ScRh6In5 (Cmmm); r²SCAN; Sc 3d electron count per atom (filled states) 1.7; centroid of the occupied Sc 3d PDOS (E$_F$ = 0) -2.84 eV; Rh 4d electron count per atom (filled states) 8.5; centroid of the occupied Rh 4d PDOS (E$_F$ = 0) -2.61 eV; In 5s electron count per atom (filled states) 1.0; centroid of the occupied In 5s PDOS (E$_F$ = 0) -6.96 eV
RbPaCl$_5$ (rubidium protactinium chloride) (C2/c, No. 15); r2SCAN+rVV10; Rb 4p electron count per atom (filled states) 6.0; DOS-weighted average of E − E$_{VBM}$ over occupied Rb 4p states -11.22 eV; Pa 6d electron count per atom (filled states) 2.1; Pa 5f electron count per atom (filled states) 1.8; DOS-weighted average of E − E$_{VBM}$ over occupied Pa 5f states -1.56 eV; Cl 3p electron count per atom (filled states) 5.4
Ba$_2$Au$_3$SnSb$_4$ (barium gold tin antimonide) (P-4m2, No. 115); r2SCAN+rVV10; Ba 5p electron count per atom (filled states) 6.0; centroid of the occupied Ba 5p PDOS (E$_F$ = 0) -14.27 eV; Au 5d electron count per atom (filled states) 9.7; centroid of the occupied Au 5d PDOS (E$_F$ = 0) -4.91 eV; Sn 5s electron count per atom (filled states) 1.6; centroid of the occupied Sn 5s PDOS (E$_F$ = 0) -7.43 eV
EuAuGe (Imm2); r²SCAN; Eu 5d electron count per atom (filled states) 1.7; centroid of the occupied Eu 5d PDOS (E$_F$ = 0) -3.68 eV; Eu 4f electron count per atom (filled states) 6.8; centroid of the occupied Eu 4f PDOS (E$_F$ = 0) -0.43 eV; Au 5d electron count per atom (filled states) 9.6; centroid of the occupied Au 5d PDOS (E$_F$ = 0) -5.24 eV
Bi$_3$Sb (bismuth antimonide) (R3m, No. 160); r2SCAN+rVV10; Bi 6s electron count per atom (filled states) 1.9; centroid of the occupied Bi 6s PDOS (E$_F$ = 0) -10.93 eV; Bi 6p electron count per atom (filled states) 3.1; centroid of the occupied Bi 6p PDOS (E$_F$ = 0) -2.74 eV; Sb 5s electron count per atom (filled states) 1.8; centroid of the occupied Sb 5s PDOS (E$_F$ = 0) -9.13 eV
Ni7SnP2 (I4/mmm); r²SCAN; Ni 3d electron count per atom (filled states) 8.9; centroid of the occupied Ni 3d PDOS (E$_F$ = 0) -2.30 eV; Sn 5s electron count per atom (filled states) 1.4; centroid of the occupied Sn 5s PDOS (E$_F$ = 0) -8.98 eV; Sn 5p electron count per atom (filled states) 3.1; centroid of the occupied Sn 5p PDOS (E$_F$ = 0) -4.59 eV
La-Mg-Au-In compound LaMgAuIn (F-43m, No. 216); r²SCAN; In 5s electron count per atom (filled states) 1.3; centroid of the occupied In 5s PDOS (E$_F$ = 0) -5.54 eV; In 5p electron count per atom (filled states) 2.5; centroid of the occupied In 5p PDOS (E$_F$ = 0) -1.97 eV
Tl2Ba2CaCu2O8 (I4/mmm); r2SCAN+U; Tl 6s electron count per atom (filled states) 0.8; centroid of the occupied Tl 6s PDOS (E$_F$ = 0) -6.43 eV; Tl 6p electron count per atom (filled states) 0.8; centroid of the occupied Tl 6p PDOS (E$_F$ = 0) -3.85 eV; Ba 5p electron count per atom (filled states) 5.9; centroid of the occupied Ba 5p PDOS (E$_F$ = 0) -11.44 eV
Mg$_2$TiGeN$_4$ (Pmn2$_1$, No. 31); r²SCAN; N 2p electron count per atom (filled states) 4.5; DOS-weighted average of E − E$_{VBM}$ over occupied N 2p states -1.91 eV
GdYO2(OH)2 (Pm); r²SCAN; Gd 5d electron count per atom (filled states) 1.2; DOS-weighted average of E − E$_{VBM}$ over occupied Gd 5d states -2.27 eV; Gd 4f electron count per atom (filled states) 7.1; DOS-weighted average of E − E$_{VBM}$ over occupied Gd 4f states -1.98 eV; Y 4d electron count per atom (filled states) 1.2; DOS-weighted average of E − E$_{VBM}$ over occupied Y 4d states -2.24 eV
Sc$_2$Mo$_3$Ge$_4$ (scandium molybdenum germanide) (Pnma, No. 62); r²SCAN; Ge 4p electron count per atom (filled states) 2.9; centroid of the occupied Ge 4p PDOS (E$_F$ = 0) -3.77 eV
ordered NaSe$_{0.5}$S$_{1.5}$ (P2$_1$/c, No. 14); r²SCAN; Se 4p electron count per atom (filled states) 3.5; S 3p electron count per atom (filled states) 4.8; DOS-weighted average of E − E$_{VBM}$ over occupied S 3p states -1.49 eV
Yb$_2$MgRuO$_6$ (ytterbium magnesium ruthenium oxide) (R-3, No. 148); r²SCAN; Yb 5d electron count per atom (filled states) 1.1; DOS-weighted average of E − E$_{VBM}$ over occupied Yb 5d states -4.49 eV; Yb 4f electron count per atom (filled states) 13.3; DOS-weighted average of E − E$_{VBM}$ over occupied Yb 4f states -1.32 eV; Ru 4d electron count per atom (filled states) 5.7; DOS-weighted average of E − E$_{VBM}$ over occupied Ru 4d states -4.70 eV
Pt-Au-In compound Pt$_4$AuIn (P2$_1$/m, No. 11); r²SCAN; Pt 5d electron count per atom (filled states) 9.0; centroid of the occupied Pt 5d PDOS (E$_F$ = 0) -3.03 eV; Au 5d electron count per atom (filled states) 9.6; centroid of the occupied Au 5d PDOS (E$_F$ = 0) -4.61 eV; In 5s electron count per atom (filled states) 1.1; centroid of the occupied In 5s PDOS (E$_F$ = 0) -6.91 eV
KBaVS4 (P21/m); r2SCAN+rVV10; K 3p electron count per atom (filled states) 6.0; DOS-weighted average of E − E$_{VBM}$ over occupied K 3p states -12.79 eV; Ba 5p electron count per atom (filled states) 6.0; DOS-weighted average of E − E$_{VBM}$ over occupied Ba 5p states -11.85 eV; V 3d electron count per atom (filled states) 3.7; DOS-weighted average of E − E$_{VBM}$ over occupied V 3d states -2.30 eV
K$_2$AgYBr$_6$ (potassium silver yttrium bromide) (P2$_1$/c, No. 14); r2SCAN+rVV10; K 3p electron count per atom (filled states) 6.0; DOS-weighted average of E − E$_{VBM}$ over occupied K 3p states -12.32 eV; Ag 4d electron count per atom (filled states) 9.9; DOS-weighted average of E − E$_{VBM}$ over occupied Ag 4d states -1.80 eV; Y 4d electron count per atom (filled states) 1.7; Br 4p electron count per atom (filled states) 5.5
Ag$_3$HgVO$_4$ (silver mercury vanadium oxide) (P1, No. 1); r2SCAN+U; O 2p electron count per atom (filled states) 4.9; DOS-weighted average of E − E$_{VBM}$ over occupied O 2p states -3.47 eV
C$_{11}$H$_{12}$F$_3$NO$_2$ (P2$_1$, No. 4); r2SCAN+rVV10; N 2p electron count per atom (filled states) 3.7; DOS-weighted average of E − E$_{VBM}$ over occupied N 2p states -5.71 eV; F 2p electron count per atom (filled states) 5.1; DOS-weighted average of E − E$_{VBM}$ over occupied F 2p states -6.14 eV
titanium diarsenide (TiAs$_2$) (Pnnm, No. 58); r²SCAN; Ti 3d electron count per atom (filled states) 3.0; centroid of the occupied Ti 3d PDOS (E$_F$ = 0) -2.40 eV; As 4s electron count per atom (filled states) 1.7; centroid of the occupied As 4s PDOS (E$_F$ = 0) -11.39 eV; As 4p electron count per atom (filled states) 3.5; centroid of the occupied As 4p PDOS (E$_F$ = 0) -3.86 eV
Ta3FeN (Cmcm); r²SCAN; Ta 5d electron count per atom (filled states) 3.8; centroid of the occupied Ta 5d PDOS (E$_F$ = 0) -2.94 eV; Fe 3d electron count per atom (filled states) 6.8; centroid of the occupied Fe 3d PDOS (E$_F$ = 0) -2.38 eV; N 2p electron count per atom (filled states) 4.1; centroid of the occupied N 2p PDOS (E$_F$ = 0) -6.55 eV
BaAgTe2S4 (I-42m); r2SCAN+rVV10; Te 5p electron count per atom (filled states) 3.5; S 3p electron count per atom (filled states) 4.8; centroid of the occupied S 3p PDOS (E$_F$ = 0) -2.94 eV
La$_5$RhS$_4$ (lanthanum rhodium sulfide) (I4/mmm, No. 139); r2SCAN+rVV10; La 5d electron count per atom (filled states) 2.0; La 4f electron count per atom (filled states) 0.2; centroid of the occupied La 4f PDOS (E$_F$ = 0) -2.47 eV; Rh 4d electron count per atom (filled states) 8.4; centroid of the occupied Rh 4d PDOS (E$_F$ = 0) -2.53 eV; S 3p electron count per atom (filled states) 4.5
YAgS2 (Pnma); r²SCAN; Ag 4d electron count per atom (filled states) 9.8; DOS-weighted average of E − E$_{VBM}$ over occupied Ag 4d states -3.57 eV; Y 4d electron count per atom (filled states) 1.8; S 3p electron count per atom (filled states) 4.8; DOS-weighted average of E − E$_{VBM}$ over occupied S 3p states -2.82 eV
ZrRh$_6$Si$_4$ (zirconium rhodium silicide) (P-6m2, No. 187); r²SCAN; Zr 4d electron count per atom (filled states) 2.8; centroid of the occupied Zr 4d PDOS (E$_F$ = 0) -2.86 eV; Rh 4d electron count per atom (filled states) 8.4; centroid of the occupied Rh 4d PDOS (E$_F$ = 0) -3.26 eV; Si 3p electron count per atom (filled states) 2.7; centroid of the occupied Si 3p PDOS (E$_F$ = 0) -4.57 eV